Computed values

- Fe₂TaTi (Fm3̄m): DFT (r2SCAN) titanium 3d density of states at the Fermi energy per eV per titanium atom 0.32, tantalum 5d density of states at the Fermi energy per eV per tantalum atom 0.47, iron 3d density of states at the Fermi energy per eV per iron atom 0.43
- Cu₃V₄Sc₂C₃ (C2/c): DFT (r2SCAN) scandium 3d density of states at the Fermi energy per eV per scandium atom 0.66, vanadium 3d density of states at the Fermi energy per eV per vanadium atom 1.32, copper 3d density of states at the Fermi energy per eV per copper atom 0.21, carbon 2p density of states at the Fermi energy per eV per carbon atom 0.11
- WTa₂Si₆ (C222): DFT (r2SCAN) tantalum 5d density of states at the Fermi energy per eV per tantalum atom 0.57, tungsten 5d density of states at the Fermi energy per eV per tungsten atom 0.48, silicon 3p density of states at the Fermi energy per eV per silicon atom 0.073
- Ni₁₅VGe₄ (P4/mmm): DFT (r2SCAN) vanadium 3d density of states at the Fermi energy per eV per vanadium atom 0.51, nickel 3d density of states at the Fermi energy per eV per nickel atom 0.27, germanium 4s density of states at the Fermi energy per eV per germanium atom 0.002, germanium 4p density of states at the Fermi energy per eV per germanium atom 0.14
- Zn₂Zr₃Hf (P4/mmm): DFT (r2SCAN) hafnium 5d density of states at the Fermi energy per eV per hafnium atom 0.62, zirconium 4d density of states at the Fermi energy per eV per zirconium atom 1.05, zinc 3d density of states at the Fermi energy per eV per zinc atom 0.011
- NiZrMg₂ (P4mm): DFT (r2SCAN) zirconium 4d density of states at the Fermi energy per eV per zirconium atom 1.12, nickel 3d density of states at the Fermi energy per eV per nickel atom 0.59
- Zn₅PdTi₄ (P4/mmm): DFT (r2SCAN) titanium 3d density of states at the Fermi energy per eV per titanium atom 0.75, palladium 4d density of states at the Fermi energy per eV per palladium atom 0.17, zinc 3d density of states at the Fermi energy per eV per zinc atom 0.011
- PtPd₅Y₆ (Cmmm): DFT (r2SCAN) yttrium 4d density of states at the Fermi energy per eV per yttrium atom 0.66, palladium 4d density of states at the Fermi energy per eV per palladium atom 0.18, platinum 5d density of states at the Fermi energy per eV per platinum atom 0.19
- SnBaSb₂ (I4/mcm): r2SCAN+rVV10 barium 5d density of states at the Fermi energy per eV per barium atom 0.052, tin 5s density of states at the Fermi energy per eV per tin atom 0.054, tin 5p density of states at the Fermi energy per eV per tin atom 0.037, antimony 5s density of states at the Fermi energy per eV per antimony atom 0.006, antimony 5p density of states at the Fermi energy per eV per antimony atom 0.21
- AlNi₂Sc₈ (C2/m): DFT (r2SCAN) scandium 3d density of states at the Fermi energy per eV per scandium atom 0.87, nickel 3d density of states at the Fermi energy per eV per nickel atom 0.23, aluminum 3p density of states at the Fermi energy per eV per aluminum atom 0.24
- La6BiSb2Se3 (C2/m): r2SCAN+rVV10 selenium 4p density of states at the Fermi energy per eV per selenium atom 0.052
- MnNi4Al3 (R-3m): DFT (r2SCAN) manganese 3d density of states at the Fermi energy per eV per manganese atom 0.39, nickel 3d density of states at the Fermi energy per eV per nickel atom 0.65, aluminum 3p density of states at the Fermi energy per eV per aluminum atom 0.29
- HfMnSe₄ (P2/m): r2SCAN+rVV10 manganese 3d density of states at the Fermi energy per eV per manganese atom 0.067, hafnium 5d density of states at the Fermi energy per eV per hafnium atom 0.028, selenium 4p density of states at the Fermi energy per eV per selenium atom 0.036
- GaMnRu₂ (P4/mmm): DFT (r2SCAN) ruthenium 4d density of states at the Fermi energy per eV per ruthenium atom 0.90, manganese 3d density of states at the Fermi energy per eV per manganese atom 0.33, gallium 4s density of states at the Fermi energy per eV per gallium atom 0.020, gallium 4p density of states at the Fermi energy per eV per gallium atom 0.14
- VSbF₂ (C2/m): r2SCAN+U+rVV10 vanadium 3d density of states at the Fermi energy per eV per vanadium atom 0.033, antimony 5s density of states at the Fermi energy per eV per antimony atom 0.038, antimony 5p density of states at the Fermi energy per eV per antimony atom 0.78, fluorine 2p density of states at the Fermi energy per eV per fluorine atom 0.003
- SnZrHfC (P6₃mc): DFT (r2SCAN) hafnium 5d density of states at the Fermi energy per eV per hafnium atom 0.50, zirconium 4d density of states at the Fermi energy per eV per zirconium atom 0.64, tin 5s density of states at the Fermi energy per eV per tin atom 0.023, tin 5p density of states at the Fermi energy per eV per tin atom 0.23, carbon 2p density of states at the Fermi energy per eV per carbon atom 0.064
- Au₂SbAs (R3̄m): DFT (r2SCAN) gold 5d density of states at the Fermi energy per eV per gold atom 0.14, antimony 5s density of states at the Fermi energy per eV per antimony atom 0.033, antimony 5p density of states at the Fermi energy per eV per antimony atom 0.59, arsenic 4s density of states at the Fermi energy per eV per arsenic atom 0.031, arsenic 4p density of states at the Fermi energy per eV per arsenic atom 0.66
- Al₅Ni₄V (P4/mmm): DFT (r2SCAN) vanadium 3d density of states at the Fermi energy per eV per vanadium atom 0.64, nickel 3d density of states at the Fermi energy per eV per nickel atom 0.40, aluminum 3p density of states at the Fermi energy per eV per aluminum atom 0.19
- Au₆Cu₅Mg (Immm): DFT (r2SCAN) copper 3d density of states at the Fermi energy per eV per copper atom 0.10, gold 5d density of states at the Fermi energy per eV per gold atom 0.081
- ZnIr₉Zr₂ (P4/mmm): DFT (r2SCAN) zirconium 4d density of states at the Fermi energy per eV per zirconium atom 0.39, iridium 5d density of states at the Fermi energy per eV per iridium atom 0.84, zinc 3d density of states at the Fermi energy per eV per zinc atom 0.042
- Au₂La₃Si₃ (Cmcm): DFT (r2SCAN) lanthanum 5d density of states at the Fermi energy per eV per lanthanum atom 1.35, lanthanum 4f density of states at the Fermi energy per eV per lanthanum atom 0.10, gold 5d density of states at the Fermi energy per eV per gold atom 0.11, silicon 3p density of states at the Fermi energy per eV per silicon atom 0.31
- AgPd₂Y (P4/mmm): DFT (r2SCAN) yttrium 4d density of states at the Fermi energy per eV per yttrium atom 0.26, palladium 4d density of states at the Fermi energy per eV per palladium atom 0.19, silver 4d density of states at the Fermi energy per eV per silver atom 0.069
- Th₅Ge₄As (I4/m): DFT (r2SCAN) thorium 6d density of states at the Fermi energy per eV per thorium atom 0.29, thorium 5f density of states at the Fermi energy per eV per thorium atom 0.17, germanium 4s density of states at the Fermi energy per eV per germanium atom 0.004, germanium 4p density of states at the Fermi energy per eV per germanium atom 0.18, arsenic 4s density of states at the Fermi energy per eV per arsenic atom 0.003, arsenic 4p density of states at the Fermi energy per eV per arsenic atom 0.078
- BiSn₂Ba₈ (C2/m): DFT (r2SCAN) barium 5d density of states at the Fermi energy per eV per barium atom 0.32, tin 5s density of states at the Fermi energy per eV per tin atom 0.007, tin 5p density of states at the Fermi energy per eV per tin atom 0.074, bismuth 6s density of states at the Fermi energy per eV per bismuth atom 0.010, bismuth 6p density of states at the Fermi energy per eV per bismuth atom 0.034